Relaxed structures from a DFT study of an ordered alloy with Bi on 1 of 8 P sites in InP (F-43m); neutral In8P7Bi cell of symmetry F-43m, in tension along [111]

They can include metastable forms, forms that only their symmetry keeps from distorting, and reference structures, such as a clean host or a free molecule. Many lattices were held, and may come from another functional.

The crystal with its guest (In8P7Bi), relaxed in r2SCAN with its tensile strain held at 1% and its other strains free:
{"group": "R3m", "cell": {"a": 8.482, "c": 21.031}, "sites": [["Bi", "3a", 0, 0, 0.1241], ["In", "3a", 0, 0, 0.5008], ["In", "3a", 0, 0, 0.9919], ["In", "9b", 0.0209, 0.5104, 0.503], ["In", "9b", 0.1675, 0.3349, 0.3336], ["P", "3a", 0, 0, 0.6247], ["P", "9b", 0.0008, 0.5004, 0.1246], ["P", "9b", 0.1673, 0.3347, 0.9583]]}

The crystal with its guest (In8P7Bi), relaxed in r2SCAN with its tensile strain held at 2.5% and its other strains free:
{"group": "R3m", "cell": {"a": 8.455, "c": 21.343}, "sites": [["Bi", "3a", 0, 0, 0.1228], ["In", "3a", 0, 0, 0.5011], ["In", "3a", 0, 0, 0.9917], ["In", "9b", 0.0199, 0.5099, 0.5036], ["In", "9b", 0.1676, 0.3353, 0.3342], ["P", "3a", 0, 0, 0.6244], ["P", "9b", 0.0005, 0.5003, 0.1245], ["P", "9b", 0.1676, 0.3352, 0.9578]]}

The crystal with its guest (In8P7Bi), relaxed in r2SCAN with its tensile strain held at 5% and its other strains free:
{"group": "R3m", "cell": {"a": 8.413, "c": 21.864}, "sites": [["Bi", "3a", 0, 0, 0.8792], ["In", "3a", 0, 0, 0.0087], ["In", "3a", 0, 0, 0.4986], ["In", "9b", 0.0024, 0.5012, 0.9983], ["In", "9b", 0.1758, 0.3515, 0.8291], ["P", "3a", 0, 0, 0.376], ["P", "9b", 0.0029, 0.5014, 0.3762], ["P", "9b", 0.1667, 0.3334, 0.2089]]}

The crystal with its guest (In8P7Bi), relaxed in r2SCAN with its tensile strain held at 7.5% and its other strains free:
{"group": "R3m", "cell": {"a": 8.379, "c": 22.384}, "sites": [["Bi", "3a", 0, 0, 0.8803], ["In", "3a", 0, 0, 0.0085], ["In", "3a", 0, 0, 0.4986], ["In", "9b", 0.0026, 0.5013, 0.998], ["In", "9b", 0.1753, 0.3506, 0.8285], ["P", "3a", 0, 0, 0.3762], ["P", "9b", 0.0003, 0.5002, 0.8756], ["P", "9b", 0.0034, 0.5017, 0.3766]]}

The crystal with its guest (In8P7Bi), relaxed in r2SCAN with its tensile strain held at 10% and its other strains free:
{"group": "R3m", "cell": {"a": 8.354, "c": 22.905}, "sites": [["Bi", "3a", 0, 0, 0.1187], ["In", "3a", 0, 0, 0.501], ["In", "3a", 0, 0, 0.9915], ["In", "9b", 0.0165, 0.5083, 0.5052], ["In", "9b", 0.1681, 0.3362, 0.3354], ["P", "3a", 0, 0, 0.6237], ["P", "9b", 0.1671, 0.3342, 0.4579], ["P", "9b", 0.1685, 0.337, 0.9565]]}

The crystal with its guest (In8P7Bi), relaxed in r2SCAN with its tensile strain held at 12.5% and its other strains free:
{"group": "R3m", "cell": {"a": 8.336, "c": 23.425}, "sites": [["Bi", "3a", 0, 0, 0.1185], ["In", "3a", 0, 0, 0.5002], ["In", "3a", 0, 0, 0.992], ["In", "9b", 0.0163, 0.5081, 0.5055], ["In", "9b", 0.1681, 0.3363, 0.3346], ["P", "3a", 0, 0, 0.624], ["P", "9b", 0.1675, 0.3349, 0.4585], ["P", "9b", 0.1684, 0.3368, 0.9565]]}

The crystal with its guest (In8P7Bi), relaxed in r2SCAN with its tensile strain held at 17.5% and its other strains free:
{"group": "R3m", "cell": {"a": 8.33, "c": 24.466}, "sites": [["Bi", "3a", 0, 0, 0.8815], ["In", "3a", 0, 0, 0.0069], ["In", "3a", 0, 0, 0.503], ["In", "9b", 0.002, 0.501, 0.0025], ["In", "9b", 0.1744, 0.3489, 0.8274], ["P", "3a", 0, 0, 0.3741], ["P", "9b", 0.002, 0.501, 0.3767], ["P", "9b", 0.0034, 0.5017, 0.8715]]}

The crystal with its guest (In8P7Bi), relaxed in r2SCAN with its tensile strain held at 16.25% and its other strains free:
{"group": "R3m", "cell": {"a": 8.324, "c": 24.206}, "sites": [["Bi", "3a", 0, 0, 0.1182], ["In", "3a", 0, 0, 0.4979], ["In", "3a", 0, 0, 0.9925], ["In", "9b", 0.0155, 0.5078, 0.5059], ["In", "9b", 0.168, 0.336, 0.3325], ["P", "3a", 0, 0, 0.625], ["P", "9b", 0.1681, 0.3363, 0.4605], ["P", "9b", 0.1682, 0.3363, 0.9567]]}

The crystal with its guest (In8P7Bi), relaxed in r2SCAN with its tensile strain held at 15% and its other strains free:
{"group": "R3m", "cell": {"a": 8.325, "c": 23.946}, "sites": [["Bi", "3a", 0, 0, 0.118], ["In", "3a", 0, 0, 0.4991], ["In", "3a", 0, 0, 0.9922], ["In", "9b", 0.0157, 0.5078, 0.5057], ["In", "9b", 0.1681, 0.3361, 0.3334], ["P", "3a", 0, 0, 0.6246], ["P", "9b", 0.1678, 0.3356, 0.4597], ["P", "9b", 0.1683, 0.3366, 0.9565]]}

The crystal with its guest (In8P7Bi), relaxed in PBEsol with its tensile strain held at 1% and its other strains free:
{"group": "R3m", "cell": {"a": 8.441, "c": 20.931}, "sites": [["Bi", "3a", 0, 0, 0.1241], ["In", "3a", 0, 0, 0.5009], ["In", "3a", 0, 0, 0.9917], ["In", "9b", 0.0214, 0.5107, 0.5031], ["In", "9b", 0.1675, 0.335, 0.3336], ["P", "3a", 0, 0, 0.6247], ["P", "9b", 0.0011, 0.5005, 0.1246], ["P", "9b", 0.1675, 0.3349, 0.9583]]}

The crystal with its guest (In8P7Bi), relaxed in PBEsol with its tensile strain held at 2.5% and its other strains free:
{"group": "R3m", "cell": {"a": 8.413, "c": 21.242}, "sites": [["Bi", "3a", 0, 0, 0.8776], ["In", "3a", 0, 0, 0.0088], ["In", "3a", 0, 0, 0.4989], ["In", "9b", 0.0021, 0.5011, 0.999], ["In", "9b", 0.1767, 0.3533, 0.8297], ["P", "3a", 0, 0, 0.3757], ["P", "9b", 0.0024, 0.5012, 0.3755], ["P", "9b", 0.167, 0.334, 0.2088]]}

The crystal with its guest (In8P7Bi), relaxed in PBEsol with its tensile strain held at 5% and its other strains free:
{"group": "R3m", "cell": {"a": 8.369, "c": 21.76}, "sites": [["Bi", "3a", 0, 0, 0.8798], ["In", "3a", 0, 0, 0.0094], ["In", "3a", 0, 0, 0.4985], ["In", "9b", 0.0026, 0.5013, 0.9981], ["In", "9b", 0.1757, 0.3515, 0.8289], ["P", "3a", 0, 0, 0.3761], ["P", "9b", 0.0036, 0.5018, 0.3762], ["P", "9b", 0.1667, 0.3335, 0.2089]]}

The crystal with its guest (In8P7Bi), relaxed in PBEsol with its tensile strain held at 7.5% and its other strains free:
{"group": "R3m", "cell": {"a": 8.334, "c": 22.278}, "sites": [["Bi", "3a", 0, 0, 0.1188], ["In", "3a", 0, 0, 0.5017], ["In", "3a", 0, 0, 0.9906], ["In", "9b", 0.0168, 0.5084, 0.505], ["In", "9b", 0.1681, 0.3362, 0.3357], ["P", "3a", 0, 0, 0.6237], ["P", "9b", 0.1668, 0.3336, 0.4577], ["P", "9b", 0.1688, 0.3376, 0.9566]]}

The crystal with its guest (In8P7Bi), relaxed in PBEsol with its tensile strain held at 10% and its other strains free:
{"group": "R3m", "cell": {"a": 8.303, "c": 22.797}, "sites": [["Bi", "3a", 0, 0, 0.1179], ["In", "3a", 0, 0, 0.5015], ["In", "3a", 0, 0, 0.9908], ["In", "9b", 0.0166, 0.5083, 0.5056], ["In", "9b", 0.1682, 0.3365, 0.3358], ["P", "3a", 0, 0, 0.6235], ["P", "9b", 0.167, 0.3341, 0.4577], ["P", "9b", 0.169, 0.3379, 0.9563]]}

The crystal with its guest (In8P7Bi), relaxed in PBEsol with its tensile strain held at 12.5% and its other strains free:
{"group": "R3m", "cell": {"a": 8.278, "c": 23.315}, "sites": [["Bi", "3a", 0, 0, 0.1172], ["In", "3a", 0, 0, 0.5009], ["In", "3a", 0, 0, 0.9908], ["In", "9b", 0.0162, 0.5081, 0.5061], ["In", "9b", 0.1684, 0.3369, 0.3355], ["P", "3a", 0, 0, 0.6235], ["P", "9b", 0.1674, 0.3347, 0.4581], ["P", "9b", 0.1691, 0.3381, 0.9562]]}

The crystal with its guest (In8P7Bi), relaxed in PBEsol with its tensile strain held at 15% and its other strains free:
{"group": "R3m", "cell": {"a": 8.258, "c": 23.833}, "sites": [["Bi", "3a", 0, 0, 0.883], ["In", "3a", 0, 0, 0.0089], ["In", "3a", 0, 0, 0.4999], ["In", "9b", 0.0035, 0.5018, 0.9988], ["In", "9b", 0.1747, 0.3494, 0.8268], ["P", "3a", 0, 0, 0.3762], ["P", "9b", 0.0021, 0.5011, 0.8745], ["P", "9b", 0.0046, 0.5023, 0.3773]]}

The crystal with its guest (In8P7Bi), relaxed in PBEsol with its tensile strain held at 17.5% and its other strains free:
{"group": "R3m", "cell": {"a": 8.254, "c": 24.351}, "sites": [["Bi", "3a", 0, 0, 0.117], ["In", "3a", 0, 0, 0.4987], ["In", "3a", 0, 0, 0.9914], ["In", "9b", 0.0159, 0.508, 0.5071], ["In", "9b", 0.1681, 0.3363, 0.3323], ["P", "3a", 0, 0, 0.6244], ["P", "9b", 0.1683, 0.3365, 0.4607], ["P", "9b", 0.1685, 0.3371, 0.956]]}

The crystal with its guest (In8P7Bi), relaxed in PBEsol with its tensile strain held at 20% and its other strains free:
{"group": "R3m", "cell": {"a": 8.314, "c": 24.869}, "sites": [["Bi", "3a", 0, 0, 0.8777], ["In", "3a", 0, 0, 0.4924], ["In", "3a", 0, 0, 0.9988], ["In", "9b", 0.1689, 0.3379, 0.3496], ["In", "9b", 0.1784, 0.3569, 0.825], ["P", "3a", 0, 0, 0.3787], ["P", "9b", 0.1682, 0.3365, 0.1968], ["P", "9b", 0.1719, 0.3437, 0.7127]]}

The crystal with its guest (In8P7Bi), relaxed in PBEsol with its tensile strain held at 15.95% and its other strains free:
{"group": "R3m", "cell": {"a": 8.256, "c": 24.03}, "sites": [["Bi", "3a", 0, 0, 0.8831], ["In", "3a", 0, 0, 0.0087], ["In", "3a", 0, 0, 0.5001], ["In", "9b", 0.0032, 0.5016, 0.9997], ["In", "9b", 0.1747, 0.3494, 0.8265], ["P", "3a", 0, 0, 0.3761], ["P", "9b", 0.0023, 0.5012, 0.8737], ["P", "9b", 0.0042, 0.5021, 0.3774]]}

The crystal with its guest (In8P7Bi), relaxed in RPBE with its tensile strain held at 1% and its other strains free:
{"group": "R3m", "cell": {"a": 8.654, "c": 21.456}, "sites": [["Bi", "3a", 0, 0, 0.8757], ["In", "3a", 0, 0, 0.008], ["In", "3a", 0, 0, 0.4992], ["In", "9b", 0.0016, 0.5008, 0.9999], ["In", "9b", 0.1773, 0.3546, 0.8303], ["P", "3a", 0, 0, 0.3752], ["P", "9b", 0.0009, 0.5004, 0.3751], ["P", "9b", 0.1669, 0.3339, 0.2086]]}

The crystal with its guest (In8P7Bi), relaxed in RPBE with its tensile strain held at 2.5% and its other strains free:
{"group": "R3m", "cell": {"a": 8.631, "c": 21.775}, "sites": [["Bi", "3a", 0, 0, 0.8769], ["In", "3a", 0, 0, 0.0082], ["In", "3a", 0, 0, 0.499], ["In", "9b", 0.0019, 0.501, 0.9994], ["In", "9b", 0.1768, 0.3536, 0.8298], ["P", "3a", 0, 0, 0.3755], ["P", "9b", 0.0013, 0.5007, 0.3755], ["P", "9b", 0.1668, 0.3336, 0.2087]]}

The crystal with its guest (In8P7Bi), relaxed in RPBE with its tensile strain held at 5% and its other strains free:
{"group": "R3m", "cell": {"a": 8.594, "c": 22.306}, "sites": [["Bi", "3a", 0, 0, 0.8787], ["In", "3a", 0, 0, 0.0086], ["In", "3a", 0, 0, 0.499], ["In", "9b", 0.0025, 0.5012, 0.9987], ["In", "9b", 0.176, 0.352, 0.8292], ["P", "3a", 0, 0, 0.3759], ["P", "9b", 0.0002, 0.5001, 0.8754], ["P", "9b", 0.0021, 0.501, 0.376]]}

The crystal with its guest (In8P7Bi), relaxed in RPBE with its tensile strain held at 7.5% and its other strains free:
{"group": "R3m", "cell": {"a": 8.565, "c": 22.837}, "sites": [["Bi", "3a", 0, 0, 0.8799], ["In", "3a", 0, 0, 0.0086], ["In", "3a", 0, 0, 0.4993], ["In", "9b", 0.0028, 0.5014, 0.9986], ["In", "9b", 0.1756, 0.3511, 0.8287], ["P", "3a", 0, 0, 0.3759], ["P", "9b", 0.0007, 0.5004, 0.8752], ["P", "9b", 0.0026, 0.5013, 0.3763]]}

The crystal with its guest (In8P7Bi), relaxed in RPBE with its tensile strain held at 10% and its other strains free:
{"group": "R3m", "cell": {"a": 8.543, "c": 23.368}, "sites": [["Bi", "3a", 0, 0, 0.1196], ["In", "3a", 0, 0, 0.5004], ["In", "3a", 0, 0, 0.9919], ["In", "9b", 0.0178, 0.5089, 0.505], ["In", "9b", 0.1681, 0.3362, 0.3344], ["P", "3a", 0, 0, 0.6241], ["P", "9b", 0.1672, 0.3344, 0.4584], ["P", "9b", 0.1679, 0.3358, 0.9569]]}

The crystal with its guest (In8P7Bi), relaxed in RPBE with its tensile strain held at 12.5% and its other strains free:
{"group": "R3m", "cell": {"a": 8.529, "c": 23.899}, "sites": [["Bi", "3a", 0, 0, 0.8807], ["In", "3a", 0, 0, 0.008], ["In", "3a", 0, 0, 0.5005], ["In", "9b", 0.0029, 0.5015, 0.9998], ["In", "9b", 0.1754, 0.3509, 0.8282], ["P", "3a", 0, 0, 0.3755], ["P", "9b", 0.0017, 0.5008, 0.8741], ["P", "9b", 0.0025, 0.5012, 0.3764]]}

The crystal with its guest (In8P7Bi), relaxed in RPBE with its tensile strain held at 15% and its other strains free:
{"group": "R3m", "cell": {"a": 8.529, "c": 24.431}, "sites": [["Bi", "3a", 0, 0, 0.12], ["In", "3a", 0, 0, 0.4978], ["In", "3a", 0, 0, 0.9936], ["In", "9b", 0.0181, 0.5091, 0.5054], ["In", "9b", 0.1677, 0.3354, 0.3307], ["P", "3a", 0, 0, 0.6253], ["P", "9b", 0.1672, 0.3344, 0.9571], ["P", "9b", 0.1679, 0.3357, 0.4612]]}

The crystal with its guest (In8P7Bi), relaxed in RPBE with its tensile strain held at 13.3% and its other strains free:
{"group": "R3m", "cell": {"a": 8.525, "c": 24.069}, "sites": [["Bi", "3a", 0, 0, 0.8806], ["In", "3a", 0, 0, 0.0077], ["In", "3a", 0, 0, 0.501], ["In", "9b", 0.0028, 0.5014, 0.0005], ["In", "9b", 0.1755, 0.3509, 0.8281], ["P", "3a", 0, 0, 0.3752], ["P", "9b", 0.0018, 0.5009, 0.8736], ["P", "9b", 0.0022, 0.5011, 0.3763]]}
